Simulation summary

## wurtzite-structure GaN with 41.7% of its cation sites occupied by Gd, no applied stress, one quasirandom Ga28Gd20N48 supercell, lowest-energy route found for polarity inversion of 48 f.u., path unconstrained
HSE06 on r2SCAN+rVV10 geometries results
remark: 4f levels left out
computed band gap (at the transition state): 2.57 eV

## non-crystalline In-Zn oxide of metal composition In:Zn = 1:3, Zn atom (bonded to 4 O; 3.95 Å from the defect) at an O vacancy holding one H (charge +1; as H on metal; the missing O was bonded to 4 Zn; nearest metals Zn at 1.7 Å, Zn at 2.0 Å, Zn at 2.4 Å, Zn at 2.6 Å and Zn at 3.4 Å)
HSE06 on r2SCAN geometries results
remark: such values missed their lab check; a learned potential made the glass; includes a lasting rearrangement of the glass
quadrupole coupling C_Q of ⁶⁷Zn: -24.6 MHz

## bare Ru(0001), N atom (in C6H14N; bonded to 2 C, and to Ru of the surface) of the adsorbed product of the step SiH3(NiPr2) → SiH3* + NiPr2*, coverage 0.99 per nm²
RPBE ΔSCF on r2SCAN+rVV10 geometries results
remark: not checked against measurements; the product may have lower forms
core-level N 1s binding-energy shift (relative to N bonded to 2 C and Si in gaseous SiH3(NiPr2), after adding the adsorbate-free surface's work function): -1.49 eV

## interstitial H in amorphous In-Ga-Zn oxide (In:Ga:Zn = 2:1:2), mean over samples
HSE06 + transition-state theory with r2SCAN prefactors results
remark: a learned potential made the glass; the activation energy is too high, to judge by measurements
activation energy of the defect's diffusivity (charge +1, 100 to 400 °C): 1.27 eV

## bare GaN(10-10), C atom (in CH3; bonded to 3 H, and to Ga of the surface) of reacted InMe3 (split into CH3In (on Ga and N), CH3 (on N) and CH3 (on Ga)), coverage 1.01 per nm²
PBEsol ΔSCF on r2SCAN+rVV10 geometries results
remark: its lab check passed, but had no case like this; other products may be lower
core-level C 1s binding energy (from the vacuum level of the adsorbate-free surface, calibrated to one measured line): 288.37 eV

## copper (111) surface, bare before adsorption, with 9.1 × 10¹⁴ I atoms/cm² adsorbed, surface unit cell of 0.66 nm²
RPBE//r2SCAN+rVV10 results
remark: a rebuilt layer, which a real surface needn't reach; r2SCAN+rVV10 missed its lab check on level shifts
work function: 6.03 eV
change in work function from the unmodified surface: 1.37 eV

## amorphous InGaZnO4 with a low mass density of 5.53 g cm⁻³, Zn atom (bonded to 4 O at 1.91 to 2.09 Å), defect-free, melt-quenched sample 2
r2SCAN meta-GGA results
remark: such values missed their lab check; a learned potential made the glass
quadrupole coupling C_Q of ⁶⁷Zn: 24.0 MHz
field-gradient asymmetry η: 0.42

## reaction [CeF3(H2O)3](aq) ⇌ [CeF3(OH)(H2O)2]⁻(aq) + H⁺(aq)
PBE0-D3(BJ)/SMD//B3LYP-D4 with 12 explicit outer waters results
remark: the same calculation in ωB97M-V/SMD missed its lab check; the method's mean absolute error on like measurements is 2.2 log units
pKa at 25 °C: 12.0